r2SCAN+rVV10 gives KCaInSb2 in Cmme a calculated smallest direct gap of 0.98 eV.